DFT results

According to PBE0, a neutral antimony-on-selenium antisite defect (next to 3 Sb) in BiSb3Se3Te3 in Cm (supercell of 30 atoms) (remark: doubtful) has a total spin magnetic moment of the cell of 0.000 μ_B and a maximum site-projected spin moment of 0.000 μ_B.

According to PET-OMAD-S (machine-learned potential), ScHfRu2 in P4/mmm has a volume of 16.1 Å^3/atom.

According to DFT (PBEsol), a neutral tellurium vacancy in indium monotelluride in Fm-3m (in the tellurium-rich limit, using a cell of 32 atoms) has a defect formation energy of 1.48 eV.

At the DFT (PBEsol) level, the (110) surface of tetragonal LaC2 in I4/mmm (5.5 Å film) shows a specific surface energy of 0.66 J/m2.

According to DFT (PBE), the (1 0 0) face of löllingite-type ruthenium diarsenide (film thickness 13.7 Å) has an average distance from each atom to its closest neighbor of 2.430 Å, a slab thickness d between the centres of the outermost atoms of 12.86 Å and a separation of the closest pair of atoms of 2.373 Å.

According to DFT (r2SCAN), nitrogen substituting for sulfur (next to 1 Hg and 3 Mg) in ordered Mg0.5Hg0.5S in R3m (+1.5% biaxial strain in the (0001) plane (cubic {111}), 25% N substitution) has a total spin magnetic moment of the cell of 1 μ_B.

At the RPBE level, a neutral silicon vacancy in HfSiC2 in R3m (supercell of 28 atoms) shows a calculated maximum bandgap in the neighbourhood of the Fermi energy of 0.557 eV and a calculated highest occupied to lowest unoccupied eigenvalue gap of 0.000 eV.

At the DFT (PBEsol) level, the (110) surface of zinc-blende CdTe in F-43m (6.9 Å film) shows a calculated minimum direct band gap of 1.505 eV. Measurements on bulk CdTe (β, F-43m) find a band gap of 1.44 eV (300 K).

At the r2SCAN+D3(BJ) level, a sheet of BiSbSeTe2 in P2/m (1 layer) (remark: doubtful: the k-mesh, or the interpolation on it, may be too coarse) shows a cleavage energy E_cl of 0.30 J/m2.

According to DFT (PBEsol), a neutral Si vacancy (next to 1 Ge and 3 Si) in GeSi4C in P3m1 (24-atom cell, from the pure elements) has a defect formation energy of 1.53 eV.

According to DFT (PBEsol), NiCu2Al in F-43m has a compression modulus of 169 GPa.

According to PET-OMAD-S+D3(BJ) (machine-learned potential), ordered In0.5Ga0.5Se in R3m (remark: without LO-TO splitting) has a maximum zone-center phonon frequency (no LO-TO splitting) of 266 cm-1.